| Crystal | Symmetry | Case | Method | Average volume per atom [Å³/atom] |
|---|---|---|---|---|
| tetragonal Ba3ZrTi2O9 | P4/mmm | (100) biaxial strain, ε = +1.5% | SevenNet-0 (machine-learned potential) | 14 |